First-principles data

We ran hybrid DFT (HSE06) on the tetragonal La2Pd2Sn (100) surface in No. 127 (3.9 Å film) and found that its WF is 2.60 eV.
We ran DD-r2SCANH on zinc-blende GaSb in No. 216 and found that its calculated largest energy gap near the Fermi level is 0.697 eV and its calculated energy gap between occupied and unoccupied states is 0.697 eV. In the lab, it shows a band gap of 0.72 eV (cubic, 300 K).
We ran DFT (PBEsol) on a neutral selenium vacancy (VSe) (site 2 of 5) in triclinic Pb2Cd6Se5Te3 in No. 1 (32-atom cell, from the pure elements) and found that its energy of formation is 2.43 eV.
When triclinic HfTiTeS2Se in No. 1 is calculated with r2SCAN+D3(BJ), the volume is 24.1 Å³/atom.
When Be3ZnSe4 in P-43m is calculated with hybrid DFT (HSE06), the calculated largest energy gap near the Fermi level is 3.556 eV and the calculated energy gap between occupied and unoccupied states is 3.556 eV.
We ran AM05 on Au substituting for Co in FeCoNiGa in I-4m2 (1 in 8) and found that its density of electronic states g(E) within roughly 0.4 eV on either side of the Fermi level is 0.794 states/eV per atom, its spin polarization near E_F is -48.44 %, its total spin magnetic moment of the cell is 30.39 Bohr magnetons and its max. atomic spin moment m_s is 2.684 Bohr magnetons.
We ran DFT (PBEsol) on a neutral hydrogen interstitial (H_i) in trigonal La3FeGa3Ge2 in No. 157 (27-atom cell, from the pure elements) (remark: doubtful: the cells may be in different spin or electronic states, so their differences needn't come from the stated change) and found that its energy of formation is -0.39 eV.
When the orthorhombic Sc6NiGa5 (010) surface in No. 65 (20.8 Å film) is calculated with DFT (r2SCAN), the surface energy σ is 1.22 J m-2.
When Sc substituting for Au in purple plague (AuAl2) in Fm-3m (1 in 16) is calculated with BEEF-vdW (remark: doubtful), the density of electronic states g(E) within roughly 0.4 eV on either side of the Fermi level is 0.303 states/eV per atom.
We ran DFT (PBEsol) on the orthorhombic WSnS3Se (110) surface in No. 44 (15.3 Å film) and found that its surface energy σ is 0.28 J m-2.
We ran DFT (r2SCAN) on the (11-20) surface of Cr2GaC in R-3m (7.1 Å film) and found that its net spin moment is 0.96 Bohr magnetons per atom.
We ran DFT (PBEsol) on tetragonal IrRh2Ni5 in No. 139 and found that its calculated bandgap energy is 0.00 eV.